HSE06 gives the tetragonal MnFe8 (100) surface (space group No. 139) (8.4 Å thick film) a density of states within about 0.2 eV of the Fermi level of 0.424 states/eV per atom, a spin polarisation near the Fermi level of -48.71 % and a largest spin moment on one atom of 3.345 μB. PBEsol gives the rhombohedral ordered Ga0.4Al0.6 (10-11) surface (space group No. 166) (7.5 Å thick film) (remark: doubtful) a density of states within about 0.2 eV of the Fermi level of 0.358 states/eV per atom.